Calculated properties

## 5-atom Cu cluster on H-passivated Si(111) with one H per surface Si atom
r²SCAN+rVV10 results
remark: this method missed its lab check; reactions weren't searched for, so a lower one may exist
ΔE (surface-bond-breaking vs lowest-energy intact configuration): -2.37 eV

## (-111) crystal plane of beta-phase ZrF4, as a surface, ligand transfer F* + CCl4 → Cl* + CFCl3, which hands Cl to a top Zr atom (originally bonded to 6 F), cell area 1.80 nm²
r²SCAN+rVV10 results
remark: this method missed its lab check on barriers; a lower path may exist; the saddle may be that of another motion
forward activation barrier starting from the adsorbed reactant: 1.30 eV
transition-state energy relative to the separated reactants: 0.71 eV
E_TS − E_products(ads): 1.17 eV
overall barrier height with desorption, max(E_j − E_i) for state j after state i: 1.30 eV

## ZrCl4 + HN(CH3)2 → Zr(N(CH3)2)Cl3 + HCl (protonolysis, gas phase)
PBE0-D3(BJ)//ωB97X-D3(BJ) results
remark: the same calculation in ωB97M-V missed its lab check on activation energies; the saddle lies below the separated products
enthalpy barrier at 298 K with respect to the free reactants on the singlet potential energy surface: 49.9 kJ mol⁻¹

## β-Ga2O3 (space group C2/m), S on O's site next to a vacancy of Ga, charge -3, on the Ga site with 4 O at 1.84 to 1.87 Å, the Ga site with 4 O at 1.84 to 1.87 Å, the Ga site with 4 O at 1.84 to 1.87 Å and the O site with 3 Ga at 1.84 to 1.94 Å, atom: O with 3 Ga at 1.89 to 1.93 Å, 2.0 Å from the defect
HSE06 ΔSCF on r²SCAN geometries results
remark: such values missed their lab check
O 1s core-level shift relative to the same site in the perfect crystal: -2.03 eV
ΔE_B(O 1s) relative to the perfect-crystal O site average: -1.93 eV